Computed values

V₆Au (10-10) (#148), 16.1 Å thick | rMS-RPBEl (remark: doubtful: it includes the strain energy of another functional's geometry) | γ_surf 2.47 J m⁻²
GeHfO₃ (11-20) (#160), 11.5 Å thick | HSE | calculated minimum direct energy gap 3.954 eV